First-principles data

| formula | symmetry | case | method | remark | surface energy [J/m²] |
|---|---|---|---|---|---|
| titanium iron antimonide TiFeSb | No. 131 | (1 0 0) slab | DFT-r2SCAN | - | 1.28 |
| Nb6O | P42/mnm | (101) surface | DFT-r2SCAN | - | 2.23 |
| cobalt nickel boride CoNi2B3 | No. 63 | (1 7 0) slab | DFT-r2SCAN | - | 2.35 |
| strontium bismuth gallium sulfide Sr2BiGaS5 | No. 62 | (0 1 0) slab | r2SCAN+rVV10 | - | 0.50 |
| iron aluminum carbide Fe6Al2C | No. 225 | (1 1 1) slab | DFT-r2SCAN | - | 2.01 |
| orthorhombic CaSnO3 | - | (0 1 0) slab | DFT-r2SCAN | - | 1.49 |
| Pd3Pb3Bi4 intermetallic | No. 87 | (1 0 5) slab | r2SCAN+rVV10 | - | 0.69 |
| CuZn5S5I | No. 26 | (0 1 0) slab | r2SCAN+rVV10 | - | 0.17 |
| CuPSe2 | Pbcn | (100) surface | r2SCAN+rVV10 | - | 0.15 |
| Cs3Ge13Si4 | No. 227 | (1 1 1) slab | DFT-r2SCAN | - | 0.28 |
| LiIrCuZn3 intermetallic | No. 156 | (01-12) slab | DFT-r2SCAN | - | 1.30 |
| aluminum iridium telluride Al3IrTe6 | No. 163 | (21-30) slab | r2SCAN+rVV10 | may be polar | 0.42 |
| copper mercury gallium sulfide CuHg2GaS4 | No. 121 | (1 1 0) slab | DFT-r2SCAN | - | 0.37 |
| NbV3Re4 intermetallic | No. 139 | (1 1 6) slab | DFT-r2SCAN | - | 3.58 |
| tantalum cobalt osmium nitride Ta3Co2OsN | No. 227 | (2 1 1) slab, spin polarisation off | DFT-r2SCAN | - | 3.02 |
| Ba2As7Br | No. 11 | (0 1 0) slab | DFT-r2SCAN | - | 0.26 |
| W35C37 | Cm | (100) surface | DFT-r2SCAN | - | 3.57 |
| copper aluminum tin arsenide CuAlSn2As4 | No. 121 | (1 0 1) slab | DFT-r2SCAN | - | 0.81 |
| CuHgAlTe3 | C222 | (011) surface | r2SCAN+rVV10 | - | 0.43 |
| LiC32O4N2H33 | No. 1 | (1 1 0) slab | r2SCAN+D4 | - | 0.10 |
| Mg2WMoN4 | Pbcm | (102) surface | DFT-r2SCAN | - | 2.77 |
| Ag2GaBO4 | No. 82 | (1 1 0) slab | DFT-r2SCAN | - | 0.96 |
| As15Te2S16Br15 | No. 1 | (1 0 1) slab | r2SCAN+rVV10 | - | 0.16 |
| As2S9 | No. 199 | (3 0 1) slab | r2SCAN+rVV10 | perhaps lowered by a distortion | 0.09 |